Computed values

With HSE, we obtain for the (1 1 0) facet of intermetallic Mo2RuCu (space group P4mm) (d_slab = 9.0 Å) an electron work function of 4.80 eV.
With GGA-PBEsol, we obtain for a neutral Se vacancy defect (Vac_Se) in rubidium platinum selenide (RbPt2Se3) (space group R-3m) (24-site supercell, all Δμ = 0 relative to the elemental phases) a defect formation energy of 2.73 eV.